A Ga atom (bonded to 4 O; 3.92 Å from the defect) at an O vacancy (charge 0; the missing O was bonded to 1 In, 1 Ga and 1 Zn; nearest metals In at 1.7 Å, Zn at 2.0 Å, Ga at 2.1 Å, Zn at 2.8 Å and Ga at 3.1 Å) in amorphous InGaZnO4 quenched at 3 K/ps was studied in HSE06 on r²SCAN geometries (remark: such values missed their lab check; a learned potential made the glass; it may ionize in a larger cell), where its ⁷¹Ga C_Q equals -18.1 MHz.